Simulation summary

With HSE06 ΔSCF on r2SCAN+rVV10 geometries, we obtain for a surface Y atom (bonded to 6 O, and to Cl of the adsorbate; 1.5 Å below the adsorbate-free surface's top heavy atom; one of 4 alike) beside reacted HfCl4 (split into Cl3Hf (on O and Y) and Cl (on Y)) on surface-hydroxylated bixbyite-structured Y2O3(111) bearing 3.1 bridge-bonded OH per nm² (surface coverage 0.52 nm⁻²) (remark: its lab check passed, but had no case like this; other products may be lower; less sure for a transition metal in a compound) an Y 3d5/2 binding energy shift relative to the substrate peak of 0.44 eV.